First-principles data

Task: estimate the r2SCAN+rVV10 result for rutile-structured TiO2 with Ti-site co-substitution of 1 Al and 1 Sb per 8-f.u. supercell (energetically preferred among the configurations studied, free of stress, space group No. 44 (Imm2), a ≤ b (ideal rutile host axes)) (remark: this method missed its lab check; functionals disagree on whether it's polar; undoped rutile TiO2 comes out much too soft).
Answer: frequency of the soft mode polarized along a 23 cm-1, polar soft-mode frequency ωSM along b 23 cm-1, frequency of the soft mode polarized along c 116 cm-1, soft-mode dielectric strength normalised to the sum over all polar phonons (E ∥ a) 0.67, soft-mode fraction of the ionic dielectric constant along b 0.67 and fraction of the c-axis ionic permittivity due to the soft mode 0.69